Computed values

RPBE//r2SCAN+rVV10 run on Ge(110), with one H on each top Ge atom, etch step (*Ge)(*GeH)2GeF + HF(g) + NH3(g) → (*GeH)2GeF2 + *GeH + NH3(g) (HF breaking the Ge-Ge back bond, with NH3 as the proton's relay), 1.36 nm² cell (remark: r2SCAN+rVV10 missed its lab check on barriers; a higher saddle may lie on the way; a lower path may exist; the saddle covers only a later part of the step; the saddle covers only part of the step) finished: energy barrier for the back reaction from the adsorbed product complex = 1.21 eV
r2SCAN meta-GGA run on O_3≡Si• defect near the interface of SiO₂ on the polar faces of 4H-SiC, 4.6 Å into the amorphous SiO2 from interface 1, the Si face, (0001), of 4H-SiC against SiO2, total charge 0, reaction: Si-H + H2S → Si-SH + H2 (remark: one path at one site in one model; an end point may not be fully relaxed; the path dips below its end; the products have a lower arrangement; not checked against measurements) finished: reverse barrier = 2.23 eV, ΔE = E_final − E_initial = -0.25 eV
HSE06-D3(BJ)//r2SCAN+rVV10 with a CCSD(T) cluster correction run on α-cristobalite SiO2(101) with 4.9 single silanols per nm², reaction O-In(NMe2)2* + NH3 → O-In(NH2)(NMe2)* + HNMe2 (co-reactant's ligand exchange; following O-H* + In(NMe2)3 → O-In(NMe2)2* + HNMe2; the grafted In is bonded to one O and one OH of the surface), 1.63 nm² cell (remark: r2SCAN+rVV10 missed its lab check on barriers; a barrierless path may exist; a higher saddle may lie on the way; a lower path may exist; the saddle covers only a later part of the step; the saddle covers only part of the step; the starting surface has a lower form) finished: back-reaction barrier from the surface-bound products = 0.16 eV
RPBE//r2SCAN+rVV10 run on H/Si(100)-(2×1) with H-Si-Si-H dimers, etch step (*Si)2(*SiH)SiF + HF(g) + H2O(g) → (*Si)(*SiH)SiF2 + *SiH + H2O(g) (HF breaking the Si-Si back bond, with H2O as the proton's relay; doped with P; P in place of a subsurface Si, two bonds from the site), in-plane cell area of 1.18 nm² (remark: r2SCAN+rVV10 missed its lab check on barriers; for very heavy doping, and the dopant's effect is uncertain by about 0.1 eV) finished: energy barrier for the back reaction from the adsorbed product complex = 0.96 eV
ωB97M-V//r2SCAN+rVV10 run on β-Si3N4(0001) with 6.0 NH2 and 6.0 NH per nm², etch step (*N)2SiF2 + HF(g) + HF(g) → (*N)SiF3 + *NH + HF(g) (HF breaking the Si-N back bond, with a second HF as the proton's relay; once the site has reacted with 1 HF; the site also has a dative bond to *NH2), 1.50 nm² cell (remark: r2SCAN+rVV10 missed its lab check on barriers; a barrierless path may exist; a higher saddle may lie on the way; a lower path may exist; the saddle covers only a later part of the step; the saddle covers only part of the step) finished: energy barrier of the back reaction from the adsorbed products = 0.86 eV
RPBE//r2SCAN+rVV10 run on (101̄0)-oriented AlN with one Al–OH bond per surface Al and one N–H bond per surface N, etch step *Al + *NH + HCl(g) + H2O(g) → *Al-Cl + *NH-H + H2O(g) (HCl splitting its H-Cl bond over Al and NH, with H2O as the proton's relay), in-plane cell area of 0.93 nm² (remark: not checked against measurements; a higher saddle may lie on the way; a lower path may exist; the saddle covers only a later part of the step; the saddle covers only part of the step; the surface is metastable, as it has a lower form) finished: energy barrier for the back reaction from the adsorbed product complex = 0.27 eV
RPBE run on a Ge dangling bond (backed by three Si) near the interface of SiO2 on relaxed Si0.75Ge0.25(001), 0.5 Å into the Si0.75Ge0.25 from interface 2, total charge 0, reaction: Ge-H → bare Ge + H in a nearby bond (remark: one path at one site in one model; the climb out of an intermediate well exceeds this barrier; more than one step, with one saddle converged; the products have a lower arrangement; the same calculation in HSE06 missed its lab check) finished: reverse barrier = 0.20 eV
ωB97M-V//r2SCAN+rVV10 run on hydroxylated α-Al₂O₃ substrate, (0001) face, bridging OH site density 15.3 nm⁻², reaction O-H* + MoF6 → O-MoF5* + HF (first ligand exchange), surface supercell of 1.37 nm² (remark: r2SCAN+rVV10 missed its lab check on barriers) finished: back-reaction barrier (largest minimum-to-saddle climb) = 0.93 eV
RPBE//r2SCAN+rVV10 run on GaN(0001) (0.75 ML OH + 0.25 ML H₂O, occupying all Ga top sites), etch step *Ga + *OH + HBr(g) → *Ga-Br + H2O(g) (HBr turning OH into H2O), cell area 1.05 nm² (remark: not checked against measurements; a higher saddle may lie on the way; other bonds change too; the polar slab has an unscreened field; the saddle covers only a later part of the step; the saddle covers only part of the step; the saddle may be that of another motion; the surface is metastable, as it has a lower form) finished: energy barrier of the back reaction from the adsorbed products = -0.29 eV
HISS run on threefold-coordinated Si atom (Si_2O≡Si•) near the interface of La-doped HfO₂/SiO₂ on Si(001), 0.5 Å into the Si from interface 1, the upper (001) face of Si against SiO2, total charge +1, reaction: Si-H → bare Si + H in a nearby bond (remark: one path at one site in one model; the same calculation in HSE06 missed its lab check) finished: reverse barrier = 0.68 eV
RPBE//r2SCAN+rVV10 run on monolayer-H-covered 4H-SiC(0001̄), one H per top-layer C atom, etch step (*Si)3CH + O(g) → (*Si)3C• + OH(g) (O• taking H), cell area 0.98 nm² (remark: r2SCAN+rVV10 missed its lab check on barriers; its electronic state is in doubt; on the hexagonally stacked one of this polytype's two terraces; semilocal DFT tends to lower or remove radicals' barriers) finished: energy barrier of the back reaction from the adsorbed products = 0.33 eV, maximum energy climb along the path through desorption, from any state to a later one = 0.32 eV
HSE06 hybrid DFT run on near-interface Si dangling bond with two O and one Si back-bonds at SiO₂ on Si(111), 1.4 Å into the amorphous SiO2 from interface 1, total charge 0, reaction: Si• + HCl → Si-Cl + H (remark: one path at one site in one model; the released atom ends up bonded, not free; an end point may not be fully relaxed; more than one step, with one saddle converged; not checked against measurements) finished: reverse barrier = 1.48 eV
RPBE//r2SCAN+rVV10 run on otherwise clean 2×1 surface of fully strained Si₀.₅Ge₀.₅(001) on Si, in-plane strain −2.0%, reaction SiH2* → SiH* + H* (decomposition of an adsorbed fragment; the group's H moves to a surface Si atom that is two bonds from its site) bridging the two atoms of one dimer (Si and Si), surface supercell of 2.36 nm² (remark: r2SCAN+rVV10 missed its lab check on barriers; one random arrangement of the alloy; the path was followed in a higher electronic state) finished: reverse barrier = 0.80 eV
HSE06-D3(BJ)//r2SCAN+rVV10 run on hydroxylated (1̄11) surface of monoclinic HfO₂, bearing 2.3 terminal and 2.3 bridging OH groups per square nanometre, reaction O-H* + SiH2(NEt2)2 → O-SiH2(NEt2)* + HNEt2 (first ligand exchange), surface supercell of 1.31 nm² (remark: r2SCAN+rVV10 missed its lab check on barriers; a barrierless path may exist; a higher saddle may lie on the way; a lower path may exist; the by-product is still bonded; the reference surface relaxed to a lower form) finished: reverse barrier height with respect to the products in their adsorbed state = 0.38 eV